Computed values

When Cd2SSeTeZn (C2) is calculated with WC (remark: doubtful: it includes the strain energy of another functional's geometry), the formation energy per atom is -0.52 eV/atom.
We ran MACE-MPA-0 (machine-learned potential) on AsBaISr (R3m) (+0.8% isotropic strain within the (11-20) plane) and found that its E_strained − E_unstrained is 0.651 meV atom⁻¹ and its mean biaxial stress (tension positive) is 0.319 GPa.
When Cl2I4P3Rh3 (Cm) is calculated with r2SCAN+D3(BJ), the m_h* (harmonic average over directions) is 0.774 m_0, the maximum zone-centre phonon frequency ω_max of the modelled cell is 546.1 cm^-1 and the energy relative to the composition-weighted average of RhPCl2 and RhPI2 in their P3m1 forms is -3.560 meV atom⁻¹.
We ran DFT (LDA) on AgCuTl2S4 (silver copper thallium sulfide) (I-42m) and found that its cell volume per atom is 22.8 Å³/atom.